Calculated properties

* Y₂Ni₂Ir₂P₃ (space group I4̄m2): r²SCAN states at Fermi level with spin-orbit coupling 0.40 per eV per atom, cohesive energy with spin-orbit coupling 5.59 eV/atom
* CsRa₂Co₂F₉ (space group R3m): r²SCAN+U shifted to the HSE06 gap onset of direct absorption at 1 per μm 6.05 eV, calculated onset above band gap 0.89 eV, onset of direct absorption at 10 per μm 7.11 eV, direct absorption at 589 nm 0.00 per μm, efficiency of an ideal solar cell 0.5 μm thick by direct absorption 0.0 %
* Er₅Ru₂O₁₂ (space group C2/m): r²SCAN (remark: 4f levels left out) energy above hull 0.0 meV/atom, density 8.48 g/cm³, net moment without 4f moments 0.00 μB per formula unit
* Na₅AuP₂ (space group P6₃/mmc): r²SCAN shifted to the HSE06 gap calculated onset above band gap 0.73 eV, onset of direct absorption at 10 per μm 2.20 eV, direct absorption at 589 nm 4.9 per μm, efficiency of an ideal solar cell 0.5 μm thick by direct absorption 15.5 %
* Zn₄Al₅ (space group I4/mmm): r²SCAN plasma frequency 10.93 eV, rms Fermi velocity 14.8 ×10⁵ m/s, resistivity times mean free path 6.43 ×10⁻¹⁶ Ω m², lowest plasma frequency 10.75 eV, highest plasma frequency 11.29 eV, resistivity times mean free path along best axis 6.01 ×10⁻¹⁶ Ω m²
* C₁₁H₁₉N₃O₆ (space group P1̄): r²SCAN+rVV10 hole mass (at 28° from [10−1]) 15 m_e, hole mass (at 11° from [1−11]) 32 m_e
* Y₅Co₂Ag (space group I4/mcm): r²SCAN states at the Fermi level 0.75 per eV per atom
* ScCu₂Ga₂ (space group P4/nmm): r²SCAN wavelength (dip in reflectance) 520 nm, reflectance (dip in reflectance) 44 %
* Rh₅BeGa₄ (space group P4/mmm): r²SCAN plasma frequency 4.66 eV, rms Fermi velocity 7.43 ×10⁵ m/s, resistivity times mean free path 20.6 ×10⁻¹⁶ Ω m², lowest plasma frequency 4.26 eV, highest plasma frequency 4.85 eV, resistivity times mean free path along best axis 19.2 ×10⁻¹⁶ Ω m²
* C₁₇H₂₁NO (space group P1̄): r²SCAN + spin-orbit coupling valence spin splitting 0.00 meV, valence spin splitting coefficient α 0.00 eV Å, conduction spin splitting 0.00 meV, conduction spin splitting coefficient α 0.00 eV Å
* InRhTeO₆ (space group P3̄1c): r²SCAN gap slope with pressure 41.7 meV/GPa, calculated gap slope with log volume -7.02 eV, calculated least direct gap slope with log volume -7.28 eV, hydrostatic bulk modulus 169 GPa
* CeSeF (space group P4/nmm): r²SCAN net moment 0.00 μB per atom